Simulation summary

Co4Sb3AsS4 in P1, no. 1 | PET-OMat-S+D3(BJ) (machine-learned potential) | E_f -0.51 eV per atom